DFT results

DFT (r2SCAN) run on m-HfO2, Mg dopant on a Hf site, M_tot = 1 μ_B at q = -1, M_tot = 0 μ_B at q = -2 (remark: one charge is never the lowest (negative U); the host also self-traps holes; such energies were too low in their lab check) finished: vertical valence-band-to-defect transition energy, initial charge -1 = 1.37 eV